Simulation summary

ordered Ta2.5Nb0.5B2 (space group P4/m) by PBEsol (remark: doubtful: it includes the strain energy of another functional's geometry) -> enthalpy of mixing ΔH_mix from the P4/mbm end members Nb3B2 and Ta3B2 0.836 meV atom⁻¹